Task: estimate the r²SCAN+rVV10 result for the reaction Cl* + SiH3Me → H* + SiH2MeCl (SiH3Me = methylsilane) on Cl-terminated Si0.5Ge0.5(100)-(2×1) (one Cl per dimer atom) (supercell area of 1.22 nm²) (remark: not checked against measurements; one random arrangement of the alloy).
Answer: adsorbed-product state energy with respect to the isolated reactants -0.39 eV, reaction energy between isolated reactants and isolated products -0.35 eV and energy of desorption of the volatile product 0.04 eV